Simulation summary

We ran LAK on a neutral Ti monovacancy (site 3 of 3) in monoclinic HfN₆Ti₅ in P2/m (24 atoms per supercell, pure elements as reference) (remark: doubtful: it includes the strain energy of another functional's geometry) and found that its defect formation enthalpy ΔHf is 2.23 eV.

We ran PBEsol on a neutral O interstitial in face-centered cubic Pt (27 atoms per supercell, pure elements as reference) (remark: doubtful) and found that its defect formation enthalpy ΔHf is 2.41 eV.